Within r²SCAN+rVV10, one triplet O2 molecule in amorphous Hf2Si2O5N2 (at one cell's lowest site, centred 2.35 Å from the nearest atom of the undisturbed glass, closest contact O to Hf 2.07 Å) (remark: not checked against measurements; a learned potential made the glass; the search can miss sites where the gas takes an electron or reacts; the gas is partly an ion, which semilocal DFT favours; some of the gas's spin passes to the glass) is found to have an incorporation energy E_inc (free-gas reference, negative means bound) of 0.00 eV and a zero-point energy correction to the solution energy of 0.06 eV.
Within LAK on r²SCAN geometries, an O atom (bonded to 2 Ga and 1 Zn; 3.60 Å from the defect) at interstitial H (charge -1; as a hydroxyl; nearest metals Ga at 2.4 Å, Zn at 2.7 Å, Ga at 2.8 Å, Ga at 3.0 Å and Ga at 3.0 Å) in gallium zinc oxide (amorphous, 2 Ga per 1 Zn) (remark: such values missed their lab check; a learned potential made the glass; metals trap two of the electrons) is found to have a NQCC C_Q for ¹⁷O of 5.41 MHz.
SiMe3Cl adsorbed on Ge(111), with one H on each top Ge atom (coverage 0.80 per nm², intact) was studied in HSE06-D3//r²SCAN+rVV10 (remark: not checked against measurements), where its ΔE_ads (negative means binding) equals -0.41 eV.
magnesium-doped ZrO2 in the polar Pca2_1 phase, Mg on 6.25% of cation sites with compensating V_O on 3.12% of O sites ((001) epitaxial film, +2% biaxial strain, alloy modeled by one Zr30Mg2O62 SQS, polarization reversal of 32 formula units along the lowest path found without constraints) was studied in HSE06 on r²SCAN+rVV10 geometries, where its calculated band gap (at the transition state) equals 5.5 eV.
H_i defect in amorphous In-Si-Zn oxide, cation ratio In:Si:Zn = 3:1:2 (q = +1, hydroxyl with O–Zn = 1.90 Å and O–In = 2.09 Å, next O at 1.73 Å from H) was studied in r²SCAN (remark: a learned potential made the glass; this method's wavenumbers just missed their lab check), where its harmonic O-H stretching frequency equals 3436 1/cm, its length of the O–H bond equals 0.978 angstrom and its H Bader charge equals 0.61 e.
Within HSE, a complex of a Ga vacancy and 3 added H near the a-SiO2/a-InGaZnO4 interface (within non-crystalline InGaZnO4, 2.6 Å from interface no. 1) (remark: one site in one model; a metastable level; the passivant doesn't stay bonded at the defect; includes a wider rearrangement of the stack; an unsure charge correction; this method missed its lab check) is found to have a defect level (+5/+4) above EV of a-InGaZnO4 of 1.20 eV.
Within GGA-PBEsol, monoclinic (P21/c) Hf0.5Zr0.5O2 with Sr on 3.12% of the cation sites and compensating vacancies on 1.56% of the O sites (clamped to the polar phase's (001) plane at +3% biaxial strain, in its own lowest orientation, one quasi-random Zr16Hf15SrO63 cell) (remark: not checked against measurements) is found to have a total energy difference with respect to the Pca2_1 ferroelectric film of -103.5 meV per formula unit.
Tungsten at the indium position paired with a zinc monovacancy in IGZO (space group P2/m, #10) (ordered cation arrangement, at the In site with 6 O nearest neighbours, mean distance 2.19 Å, net magnetization 1 μB in charge state +2 and 0 μB in charge state +1) was studied in DD-r²SCAN + one-dimensional multiphonon theory with HSE06 coupling (remark: the carrier changes its orbital on the way; other routes probably dominate; such values missed their lab check badly, and real capture can be far faster), where its electron capture cross section by direct multiphonon emission at 300 K for the defect in charge state +2 equals 1e-21 cm².
adsorbed AlH2I on Al-terminated Ni2Al3(10-11) was studied in detailed balance with unit sticking on r²SCAN+rVV10//rev-vdW-DF2 (remark: the same calculation in rev-vdW-DF2 missed its lab check on binding energies), where its log10 of the thermal desorption rate constant k_des in s⁻¹ at 200 °C equals -10.8, its log10 of the thermal desorption rate constant k_des in s⁻¹ at 300 °C equals -6.0 and its log10 of the thermal desorption rate constant k_des in s⁻¹ at 400 °C equals -2.7.
a near-interface indium vacancy at the Al2O3/In0.5Ga0.5As(001) interface with cation termination (9.3 Å into the In0.5Ga0.5As from interface 2, the lower cation-terminated (001) face of In0.5Ga0.5As against Al2O3, at a site bonded to 4 As, Fermi level at the VBM of In0.5Ga0.5As, against tetragonal In) was studied in HSE (remark: one site in one model; the defect moves or rebonds away from this site; a hybrid's energy for a metal is a doubtful reference; not checked against measurements), where its E_f (q = +3) equals 2.73 eV, its E_f (q = +2) equals 3.14 eV and its E_f (q = +1) equals 2.95 eV.
Within r²SCAN, praseodymium-doped Hf0.5Zr0.5O2 in the polar Pca2_1 phase, Pr on 12.5% of cation sites with compensating V_O on 3.12% of O sites (stress-free, one Hf14Zr14Pr4O62 SQS, monodomain, 1 = long axis, 3 = polarization direction with fluorite as the nonpolar reference) (remark: not checked against measurements) is found to have an elastic stiffness coefficient c44 (Voigt notation) of 74 GPa, an elastic stiffness coefficient c55 (Voigt notation) of 57 GPa and an elastic stiffness coefficient c66 (Voigt notation) of 93 GPa.
Within r²SCAN-D4/SMD//B3LYP-D4, ScF2(H2O)–OSc(OH)2(H2O) + H3O⁺(aq) (Sc–O acid hydrolysis, Sc2O3 cluster model) (with 3 extra water molecules treated explicitly, 1 mol L⁻¹ etchant, via hydrolysis) (remark: this method missed its lab check; includes the metal's uptake of water; the metal may hold too few waters; forms with a further bridge, which can be much lower, were left out) is found to have a G(reactant complex) − G(separated reactants) at 25 °C of -122.9 kJ/mol and a Gibbs energy of activation Δ‡G from separated reactants (scandium–oxygen bond cleavage, T = 25 °C) of -80.6 kJ/mol.
Within r²SCAN with semicore states, an O atom (bonded to 3 Ga at 1.87 to 1.92 Å) (the higher in coupling of 2 such) in gallium zinc oxide (amorphous, 5 Ga per 1 Zn) (defect-free, melt-quenched sample 5) (remark: such values missed their lab check; a learned potential made the glass) is found to have a NQCC C_Q for ¹⁷O of 5.28 MHz.
Iridium at the titanium position in tetragonal barium titanate (chemical potentials referenced to the elemental phases) was studied in r²SCAN with HSE06 band edges (remark: the perfect host is probably unstable at 0 K; not checked against measurements), where its midgap formation energy equals 7.79 eV and its most stable charge state with the Fermi level at midgap equals 1 e.
an isolated Zr adatom on the bare RuAl(110) surface was studied in transition-state theory on r²SCAN+rVV10 with rev-vdW-DF2's prefactor (remark: this method missed its lab check on barriers; the program warned about an electronic state; the slab's magnetism may be an artefact), where its hopping rate per path in the easiest direction at 25 °C equals 2.2e-07 s⁻¹, its hopping rate per path in the easiest direction at 100 °C equals 0.0019 s⁻¹, its hopping rate per path in the easiest direction at 250 °C equals 58 s⁻¹ and its hopping rate per path in the easiest direction at 400 °C equals 18000 s⁻¹.
Within r²SCAN molecular dynamics, the recoil ejection of Si(OH)2 from the surface of amorphous SiO2 with 2.1 OSiMe3 and 2.1 OH groups per nm² (centre-of-mass kick of 17.43 eV on Si(OH)2 along the outward normal, anchored by 2 Si-O bonds, Si 4.83 Å under the highest atom, 1.45 nm² cell, 0 K, one trajectory, fragment defined as the kicked atoms plus attached ligands, excluding any that came off) (remark: may be off, as the trajectory didn't conserve energy well; a learned potential made the glass) is found to have a fragment rise at 86.69 fs of 3.50 angstrom, a fragment rise at 110.51 fs of 4.00 angstrom, a fragment rise at 138.64 fs of 4.50 angstrom, a fragment rise at 182.37 fs of 5.01 angstrom, a fragment rise at 226.12 fs of 5.50 angstrom and a fragment rise at 284.26 fs of 6.01 angstrom.
Within PBEsol + non-self-consistent spin-orbit coupling on rescaled r²SCAN geometries, an unsupported Ø 0.85 nm nanowire with [001] axial orientation, made of ditantalum silicide (space group I4/mcm, #140) (longitudinal transport at 300 K, one 18-atom Ta12Si6 unit per period) (remark: not checked against measurements; functionals differ widely on its moments) is found to have a Sharvin conductance at a Fermi-level offset of -0.2 eV of 2.30 G₀, a Sharvin conductance at a Fermi-level offset of -0.1 eV of 2.99 G₀, a Sharvin conductance at a Fermi-level offset of +0.1 eV of 2.44 G₀ and a Sharvin conductance at a Fermi-level offset of +0.2 eV of 2.27 G₀.
Within r²SCAN, (Si, Ti):ZrO2, antipolar orthorhombic Pbca, Si/(all cations) = 3.12%, Ti/(all cations) = 3.12% (fully relaxed, single Zr30SiTiO64 SQS) (remark: not checked against measurements) is found to have a shortest cell edge in the pseudocubic setting of 5.025 angstrom, a middle pseudocubic lattice parameter of 5.089 angstrom and a maximum pseudocubic lattice parameter of 5.241 angstrom.
Within GGA-PBEsol, ZrO2, tetragonal, S.G. P42/nmc, cation sites 3.12% Al and 3.12% V (fully relaxed, single Zr30AlVO64 SQS) (remark: the same calculation in r2SCAN+rVV10 missed its lab check) is found to have a ΔE vs. Pca2_1 of -5.0 meV per formula unit.
Within optB86b-vdW, a parallel MoGe2N4 bilayer with the top layer displaced halfway from AbBcBbA BcCaCcB to AbBcBbA CaAbAaC registry (atomic planes listed from the bottom, A/B/C for anions and a/b/c for cations) (remark: not checked against measurements) is found to have an E − E(AbBcBbA BcCaCcB) of 15.03 meV per unit cell and an interlayer spacing d (between the facing atomic planes) of 2.962 angstrom.
Within HSE, Nb on Hf's site next to Zr on Hf's site in monoclinic HfO2 (space group P21/c) (charge -1, spin 1, about C1 symmetry, nucleus: Zr with 7 O at 1.99 to 2.28 Å, part of the defect, 3.92 Å from the atom with the most spin) (remark: hardly checked against measurements for such a metal; the isotropic part lacks core polarization) is found to have a ⁹¹Zr dipolar hyperfine term T (A∥ = a_iso + 2T) of 0.40 MHz.
Within RPBE//rev-vdW-DF2, the splitting of surface-bound SiH3N(CH3)2 into surface-bound SiH2N(CH3)2 and H on the Ni/Si-terminated (111) face of NiSi already carrying 7.8 adsorbed nickel atoms per square nanometer (slab cell with a surface area of 1.16 nm²) (remark: the clean surface's value is doubtful; it binds differently on the clean surface) is found to have a ΔETS relative to the clean surface (gas-phase reference for both) of -1.17 eV.
An I atom (bonded to Zr of the surface; accepting an H bond from O) of reacted HI (split into I (on Zr) and H (on O)) on bare monoclinic ZrO2(-111) (coverage 0.75 per nm²) was studied in HSE06 ΔSCF on r²SCAN+rVV10 geometries (remark: not checked against measurements; other products may be lower), where its I 3d5/2 binding energy shift relative to I bonded to H in gas-phase HI equals -3.52 eV.
Within r²SCAN ΔSCF on r²SCAN+rVV10 geometries, a C atom (bonded to O, and to Ti of the surface) of intact adsorbed CO on pristine anatase TiO2(101) (surface concentration Γ = 0.86 nm⁻²) (remark: less sure, as electrons probably drifted into a level that the hole pulls down) is found to have an EB(C 1s) (adsorbate-free surface E_vac = 0, calibrated to one experimental line) of 294.30 eV.